DFT results

Formula	System	Theory	Shortest bond from adsorbate Mo to surface Mo [Å]	Shortest bond from adsorbate C to surface Mo [Å]	Shortest bond from adsorbate O to surface Mo [Å]	Longest C-C bond length within the adsorbate [Å]	Longest C-O bond length within the adsorbate [Å]	Longest Mo-O bond length within the adsorbate [Å]
Mo(acac)3 on Mo(110) with 6.8 preadsorbed O atoms per nm²	1.75 nm² cell, acac: acetylacetonate	rev-vdW-DF2	2.60	2.32	2.08	1.52	1.42	2.26